Simulation summary

orthorhombic (Pca2_1) Hf₀.₅Zr₀.₅O₂(001) ferroelectric capacitor with Cu(111) electrodes at zero bias, 8 cation planes thick, ordered alloy, fcc Cu strained to fit the film, abrupt single-domain model, polarization counted from cubic fluorite, polarized from bottom to top, with one O moved from the film's outermost layer into the electrode at the bottom interface, one per 79 Å², neutral cell, planes counted from the interface that the polarization points away from
functional: r2SCAN+rVV10
remark: not checked against measurements; the moved atom left the layer that it was put in
N(EF) in cation plane 1: 0.037 per eV per cation
N(EF) in cation plane 2: 0.0021 per eV per cation
N(EF) in cation plane 3: 0.00013 per eV per cation
N(EF) in cation plane 4: 1.3e-05 per eV per cation
N(EF) in cation plane 5: 4.3e-05 per eV per cation
N(EF) in cation plane 6: 0.00051 per eV per cation

tetragonal P4mm KNbO₃(001) ferroelectric capacitor with V(001) electrodes under short-circuit boundary conditions, 16 cation planes thick, ending in NbO2 below and KO above, bcc V strained to fit the film, abrupt single-domain model, polarized away from the top interface, reached by spontaneous reversal from the opposite polarity, planes counted from the interface that the polarization points away from
functional: r2SCAN+rVV10
remark: not checked against measurements; the electrode is strained by up to 5.8%
N(EF) in cation plane 1: 0.028 per eV per cation
N(EF) in cation plane 2: 0.47 per eV per cation
N(EF) in cation plane 3: 0.0045 per eV per cation
N(EF) in cation plane 4: 0.23 per eV per cation
N(EF) in cation plane 5: 0.0028 per eV per cation
N(EF) in cation plane 6: 0.16 per eV per cation